Cs2SiSe3 [#12], [001], [010] shear strain component = +3.6% / DFT-PBEsol / hole mass (harmonic mean over directions): 1.455 m_e / energy relative to the unstrained cell: 0.623 meV/atom / shear stress: 0.153 GPa